First-principles data

With r2SCAN, we obtain for AgRuV₂ (space group #123) a ρ_calc of 9.00 g/cc, an energy above the lowest-energy combination of other phases of 127 meV atom⁻¹, an E_coh of 4.78 eV per atom and an electronic DOS g(E_F) of 0.59 per eV per atom.
Calculations on RuSiO₆ (space group #5) with r²SCAN+rVV10 yield a ρ_calc of 3.13 g/cc, an energy above the lowest-energy combination of other phases of 83 meV atom⁻¹ and an E_coh of 5.12 eV per atom.
Calculations on Ru₂CaO₆ (space group #162) with r2SCAN yield a ρ_calc of 4.93 g/cc, an energy above the lowest-energy combination of other phases of -43 meV atom⁻¹ and an E_coh of 5.18 eV per atom.
With r²SCAN+U, we obtain for Sc₂Ni₂O₅ (space group #147) a ρ_calc of 4.95 g/cc and an energy above the lowest-energy combination of other phases of 66 meV atom⁻¹.
Calculations on Be₂ZnTe₃ (space group #9) with r²SCAN+rVV10 yield a ρ_calc of 5.33 g/cc and an energy above the lowest-energy combination of other phases of 16 meV atom⁻¹.
Calculations on Cu₃Co₂Y (space group #65) with r2SCAN yield a ρ_calc of 7.75 g/cc, an energy above the lowest-energy combination of other phases of 69 meV atom⁻¹, an E_coh of 4.30 eV per atom and an electronic DOS g(E_F) of 0.43 per eV per atom.
With r2SCAN, we obtain for NbHf₂Co₂N₅ (space group #12) a ρ_calc of 9.91 g/cc, an energy above the lowest-energy combination of other phases of 86 meV atom⁻¹, an E_coh of 6.33 eV per atom and an electronic DOS g(E_F) of 0.09 per eV per atom.
Calculations on MgGeS₃ (space group #20) (without spin polarization) with r²SCAN+rVV10 yield a ρ_calc of 2.72 g/cc and an E_coh of 3.91 eV per atom.
Calculations on La3Co2C3 (space group P-62m) with r2SCAN yield a ρ_calc of 7.07 g/cc, an energy above the lowest-energy combination of other phases of 199 meV atom⁻¹, an E_coh of 5.56 eV per atom and an electronic DOS g(E_F) of 0.53 per eV per atom.
With r²SCAN+rVV10, we obtain for Nb₂SiO₇ (space group #13) a ρ_calc of 4.54 g/cc, an energy above the lowest-energy combination of other phases of 46 meV atom⁻¹ and an E_coh of 6.75 eV per atom.
With r2SCAN, we obtain for PtSrSe₂ (space group #11) a ρ_calc of 6.83 g/cc, an energy above the lowest-energy combination of other phases of 147 meV atom⁻¹ and an E_coh of 4.37 eV per atom.
Calculations on Mn₂Cs₃Se₄ (space group #15) with r2SCAN yield a ρ_calc of 4.27 g/cc, an energy above the lowest-energy combination of other phases of 49 meV atom⁻¹, an E_coh of 3.26 eV per atom and an electronic DOS g(E_F) of 0.49 per eV per atom.
With r²SCAN+U, we obtain for MnCu₅O₄ (space group #71) a ρ_calc of 4.45 g/cc and an energy above the lowest-energy combination of other phases of 156 meV atom⁻¹.
Calculations on MoGaLaO₆ (space group #33) with r2SCAN yield a ρ_calc of 6.05 g/cc and an E_coh of 5.89 eV per atom.
Calculations on Mn₃Cu₂Te₄ (space group #60) with r2SCAN yield a ρ_calc of 6.42 g/cc and an E_coh of 3.29 eV per atom.
Calculations on Te₂S₅ (space group #5) with r²SCAN+rVV10 yield a ρ_calc of 3.58 g/cc, an energy above the lowest-energy combination of other phases of 31 meV atom⁻¹ and an E_coh of 2.88 eV per atom.